crystal  space group  theory  remark  result  experimental value
Ag2SbTe  P-6m2  MACE-MPA-0 (machine-learned potential)  -  elastic stiffness c44 16.35 GPa; VRH Poisson's ratio 0.397; longitudinal wave speed cL in a polycrystal 3.107 km s⁻¹; isotropic aggregate VS 1.284 km s⁻¹; Debye temperature from elastic constants 147.7 K  -
Al4GaPAs4  R3m  PET-MAD-S 1.6 (machine-learned potential)  -  elastic stiffness c44 36.18 GPa; VRH Poisson's ratio 0.253; HV (empirical estimate) 6.238 GPa; longitudinal wave speed cL in a polycrystal 5.757 km s⁻¹; isotropic aggregate VS 3.311 km s⁻¹; Debye temperature from elastic constants 388.4 K  -
chalcopyrite CGSe  -  r2SCAN  -  elastic stiffness c44 43.92 GPa; VRH Poisson's ratio 0.299; longitudinal wave speed cL in a polycrystal 4.519 km s⁻¹; isotropic aggregate VS 2.419 km s⁻¹; Debye temperature from elastic constants 287.8 K  Debye temperature 275 K (chalcopyrite)
TiTa2Nb3C3  R3  MACE-MPA-0 (machine-learned potential)  doubtful: the cell is unstable against strain in DFT  elastic stiffness c44 65.42 GPa; VRH Poisson's ratio 0.323; longitudinal wave speed cL in a polycrystal 6.078 km s⁻¹; isotropic aggregate VS 3.108 km s⁻¹; Debye temperature from elastic constants 432.1 K  -
YPdP  P6_3/mmc  PET-OMat-S (machine-learned potential)  -  elastic stiffness c44 45.28 GPa; VRH Poisson's ratio 0.321; longitudinal wave speed cL in a polycrystal 5.146 km s⁻¹; isotropic aggregate VS 2.641 km s⁻¹; Debye temperature from elastic constants 330.2 K  -
K2PbSnP2  P3m1  PET-OMat-S (machine-learned potential)  -  elastic stiffness c44 12.25 GPa; VRH Poisson's ratio 0.242; longitudinal wave speed cL in a polycrystal 3.230 km s⁻¹; isotropic aggregate VS 1.884 km s⁻¹; Debye temperature from elastic constants 197.2 K  -
HfZrMoAu  F-43m  PBEsol  -  elastic stiffness c44 71.68 GPa; unscreened plasma energy averaged over polarisation directions 5.002 eV; (ρλ)_avg over directions 9.458 10⁻¹⁶ Ω m²; VRH Poisson's ratio 0.353; longitudinal wave speed cL in a polycrystal 4.351 km s⁻¹; isotropic aggregate VS 2.075 km s⁻¹  -
AgTaW2Mo4  P4/mmm  EAM (force field)  -  elastic stiffness c44 111.2 GPa; VRH Poisson's ratio 0.311; longitudinal wave speed cL in a polycrystal 5.385 km s⁻¹; isotropic aggregate VS 2.821 km s⁻¹; Debye temperature from elastic constants 370.5 K  -
ZrIrCoAl  F-43m  HSE12s  -  elastic stiffness c44 108.5 GPa; largest local spin magnetic moment μ_spin 1.763 μB; VRH Poisson's ratio 0.285; longitudinal wave speed cL in a polycrystal 5.486 km s⁻¹; isotropic aggregate VS 3.010 km s⁻¹; Debye temperature from elastic constants 402.4 K  -
BaMg4Ga2Si  P4/mmm  PET-MAD-S 1.6 (machine-learned potential)  -  elastic stiffness c44 36.01 GPa; VRH Poisson's ratio 0.220; longitudinal wave speed cL in a polycrystal 5.010 km s⁻¹; isotropic aggregate VS 3.002 km s⁻¹; Debye temperature from elastic constants 343.0 K  -
FeGe2 (iron digermanide)  P4_2/mnm  PBEsol  -  elastic stiffness c44 73.57 GPa; VRH Poisson's ratio 0.289  -
ScW2Si2  P4/mbm  PET-MAD-S 1.6 (machine-learned potential)  -  elastic stiffness c44 129.7 GPa; VRH Poisson's ratio 0.270; longitudinal wave speed cL in a polycrystal 5.737 km s⁻¹; isotropic aggregate VS 3.218 km s⁻¹; Debye temperature from elastic constants 431.4 K  -
CaRhO6Br  P312  SevenNet-0 (machine-learned potential)  -  elastic stiffness c44 30.02 GPa; VRH Poisson's ratio 0.315; longitudinal wave speed cL in a polycrystal 5.261 km s⁻¹; isotropic aggregate VS 2.734 km s⁻¹; Debye temperature from elastic constants 384.9 K  -
MgMn2Zn4O7  R3m  MACE-MPA-0 (machine-learned potential)  not the ground state  elastic stiffness c44 27.18 GPa; VRH Poisson's ratio 0.367; longitudinal wave speed cL in a polycrystal 5.921 km s⁻¹; isotropic aggregate VS 2.711 km s⁻¹; Debye temperature from elastic constants 388.2 K  -
Ba2MgS3  P-3m1  PET-OMat-S (machine-learned potential)  -  elastic stiffness c44 30.77 GPa; VRH Poisson's ratio 0.322; longitudinal wave speed cL in a polycrystal 4.333 km s⁻¹; isotropic aggregate VS 2.221 km s⁻¹; Debye temperature from elastic constants 244.5 K  -
Ni5ZnSe  P4/mmm  PBEsol  -  elastic stiffness c44 97.23 GPa; VRH Poisson's ratio 0.331; longitudinal wave speed cL in a polycrystal 5.598 km s⁻¹; isotropic aggregate VS 2.812 km s⁻¹; Debye temperature from elastic constants 411.9 K  -
In2SnTe  I-42d  r2SCAN  -  elastic stiffness c44 22.20 GPa; VRH Poisson's ratio 0.298; longitudinal wave speed cL in a polycrystal 3.302 km s⁻¹; isotropic aggregate VS 1.770 km s⁻¹; Debye temperature from elastic constants 177.3 K  -
Pb4ZnTeSe4  I4/m  PET-OMAD-S (machine-learned potential)  -  elastic stiffness c44 9.28 GPa; VRH Poisson's ratio 0.378; longitudinal wave speed cL in a polycrystal 2.718 km s⁻¹; isotropic aggregate VS 1.203 km s⁻¹; Debye temperature from elastic constants 134.4 K  -
In2SbBi  I-42d  PBEsol  -  elastic stiffness c44 22.97 GPa; VRH Poisson's ratio 0.306; longitudinal wave speed cL in a polycrystal 3.109 km s⁻¹; isotropic aggregate VS 1.644 km s⁻¹; Debye temperature from elastic constants 165.3 K  -
In2GaAlP4  P-4m2  PET-OMAD-S (machine-learned potential)  -  elastic stiffness c44 44.44 GPa; VRH Poisson's ratio 0.296; HV (empirical estimate) 5.139 GPa; longitudinal wave speed cL in a polycrystal 5.345 km s⁻¹; isotropic aggregate VS 2.877 km s⁻¹; Debye temperature from elastic constants 337.6 K  -
Ta3In  P4/mmm  PET-OMat-S (machine-learned potential)  -  elastic stiffness c44 88.98 GPa; VRH Poisson's ratio 0.337; longitudinal wave speed cL in a polycrystal 3.942 km s⁻¹; isotropic aggregate VS 1.955 km s⁻¹; Debye temperature from elastic constants 244.6 K  -
TaHfMoP3  R3  PBEsol  -  elastic stiffness c44 195.7 GPa; VRH Poisson's ratio 0.232; longitudinal wave speed cL in a polycrystal 6.150 km s⁻¹; isotropic aggregate VS 3.632 km s⁻¹; Debye temperature from elastic constants 479.4 K  -
CsNbS2  P-6m2  PBEsol  -  elastic stiffness c44 40.73 GPa; VRH Poisson's ratio 0.244; longitudinal wave speed cL in a polycrystal 4.994 km s⁻¹; isotropic aggregate VS 2.906 km s⁻¹; Debye temperature from elastic constants 344.3 K  -
ScAgSe2  P-42_1m  PET-OMat-S (machine-learned potential)  -  elastic stiffness c44 32.97 GPa; VRH Poisson's ratio 0.291; longitudinal wave speed cL in a polycrystal 4.005 km s⁻¹; isotropic aggregate VS 2.175 km s⁻¹; Debye temperature from elastic constants 257.5 K  -